compound & space group & functional & ΔH$_{f}$ [eV atom⁻¹] \\
\hline
MgCr2O7 & C2 & DFT (r2SCAN) & -2.03 \\